crystal, system, method, remark, "Bader charge on the adsorbate (net, positive for electron loss) [e]"
Si₂H₆ at the clean hexagonal La₂O₃(0001) surface, "coverage 0.83 per nm², intact", r2SCAN+rVV10, "at best metastable, as a reacted form is lower in r2SCAN+rVV10; some Bader basins are ill defined", 0.08